First-principles data

crystal, symmetry, case, functional, result, expt.
Al2B3N5, Imm2, +2% biaxial strain in the (001) plane, r2SCAN, "lowest zone-center optical phonon frequency (negative if imaginary) 264.6 cm⁻¹; lattice thermal conductivity at 300 K, averaged over x, y and z 66.41 W/mK; mean phonon thermal conductivity κph at 300 K, excluding phonon-isotope scattering 68.56 W/mK", -
PdSn, "P6_3/mmc, no. 194", with the lattice vectors of AuSn, LDA, lowest zone-center optical phonon frequency (negative if imaginary) 67.97 cm⁻¹, -
FeCr2S4, "C2/m, no. 12", at a pressure of 12 GPa, PET-OMat-S (machine-learned potential), lowest zone-center optical phonon frequency (negative if imaginary) 175.7 cm⁻¹, -
Sr2PtAl, "Amm2, no. 38", -, PET-MAD-S 1.6 (machine-learned potential), lowest zone-center optical phonon frequency (negative if imaginary) 56.32 cm⁻¹, -
InAl4NAs4, "R3m, no. 160", -, PBEsol, lowest zone-center optical phonon frequency (negative if imaginary) 23.98 cm⁻¹, -
ordered In0.125Ga0.625Al0.25As, "R3m, no. 160", -, PET-OMAD-S (machine-learned potential), lowest zone-center optical phonon frequency (negative if imaginary) 27.01 cm⁻¹, -
Cd3STe2, "Imm2, no. 44", -, r2SCAN, lowest zone-center optical phonon frequency (negative if imaginary) 36.48 cm⁻¹, -
ordered TaVW0.5Mo0.5, "P4mm, no. 99", -, HSE06, lowest zone-center optical phonon frequency (negative if imaginary) -59.30 cm⁻¹, -
TaNbAl6, P4/mmm, on the lattice of TaNbW6, HSE06, lowest zone-center optical phonon frequency (negative if imaginary) -179.7 cm⁻¹, -
Cu2HgSnSe2Te2, Fmm2, -, PET-OMAD-S (machine-learned potential), "lowest zone-center optical phonon frequency (negative if imaginary) 32.02 cm⁻¹; lattice thermal conductivity at 300 K, averaged over x, y and z 1.638 W/mK; mean phonon thermal conductivity κph at 300 K, excluding phonon-isotope scattering 1.647 W/mK", -
Ni6InSb, P-6m2, -, SevenNet-l3i5 (machine-learned potential), lowest zone-center optical phonon frequency (negative if imaginary) 82.06 cm⁻¹, -
stannite-type Cu2ZnGeS4, -, uniaxial strain ε = +1.6% along [001], r2SCAN, lowest zone-center optical phonon frequency (negative if imaginary) 83.19 cm⁻¹, -
CaAg2, "Imma, no. 74", under biaxial strain of +3% in the (010) plane, MACE-MPA-0 (machine-learned potential), lowest zone-center optical phonon frequency (negative if imaginary) 51.24 cm⁻¹, -
KMgBi, "P4/nmm, no. 129", at a pressure of 4 GPa, LDA, lowest zone-center optical phonon frequency (negative if imaginary) 57.72 cm⁻¹, -
SrNbSbO6, Cm, -, PBEsol, lowest zone-center optical phonon frequency (negative if imaginary) 103.8 cm⁻¹; ε∞ (isotropic average) 3.992; mean long-wavelength refractive index 1.998, -
InGa4Al3Sb8, R3m, -, PET-OMat-S (machine-learned potential), "lowest zone-center optical phonon frequency (negative if imaginary) 22.67 cm⁻¹; lattice thermal conductivity at 300 K, averaged over x, y and z 9.987 W/mK; lattice contribution to the thermal conductivity normal to the c axis at 300 K 11.71 W/mK; c-axis phonon thermal conductivity κph at T = 300 K 6.548 W/mK; mean phonon thermal conductivity κph at 300 K, excluding phonon-isotope scattering 10.11 W/mK", -
Rb2Cs2ThO4, "C2/m, no. 12", -, r2SCAN, lowest zone-center optical phonon frequency (negative if imaginary) 49.82 cm⁻¹; ε∞ (isotropic average) 3.421; mean long-wavelength refractive index 1.850, -
BaPbCdO2Cl2, "Cm, no. 8", with the lattice vectors of SrPbCdO2Cl2, PBEsol, lowest zone-center optical phonon frequency (negative if imaginary) 59.45 cm⁻¹; ε∞ (isotropic average) 4.525; mean long-wavelength refractive index 2.127, -
greenockite (CdS), -, sheared by +1.5% between the [0001] and [1-100] axes, r2SCAN, "lowest zone-center optical phonon frequency (negative if imaginary) 42.00 cm⁻¹; lattice thermal conductivity at 300 K, averaged over x, y and z 13.49 W/mK; lattice contribution to the thermal conductivity normal to the c axis at 300 K 13.30 W/mK; c-axis phonon thermal conductivity κph at T = 300 K 13.87 W/mK; mean phonon thermal conductivity κph at 300 K, excluding phonon-isotope scattering 14.15 W/mK", "unstrained CdS (P63mc): thermal conductivity = 20 W/(m K) (300 K, approximate), thermal conductivity = 20 W/(m K) (along c, 300 K); unstrained CdS (greenockite, P63mc): thermal conductivity = 14 W/(m K) (in the basal plane)"
SrCO3, "R3m, no. 160", uniaxial strain ε = +1% along [1-100], r2SCAN, lowest zone-center optical phonon frequency (negative if imaginary) 137.8 cm⁻¹; ε∞ (isotropic average) 2.716; mean long-wavelength refractive index 1.648, unstrained SrCO3 (Pnma): refractive index = 1.61 (at 589 nm)
Mo2PtRh, I4/mmm, -, HSE06, lowest zone-center optical phonon frequency (negative if imaginary) 99.08 cm⁻¹, -
Ca10CuAg, "I4/mmm, no. 139", under biaxial strain of +1.2% in the (110) plane, PET-OMat-S (machine-learned potential), lowest zone-center optical phonon frequency (negative if imaginary) 45.52 cm⁻¹, -
In5PN2Sb2, C2/m, -, PBEsol, lowest zone-center optical phonon frequency (negative if imaginary) -43.36 cm⁻¹, -
Sr2MnSnO6, "I4/m, no. 87", under biaxial strain of -2.4% in the (001) plane, r2SCAN, lowest zone-center optical phonon frequency (negative if imaginary) 120.8 cm⁻¹, -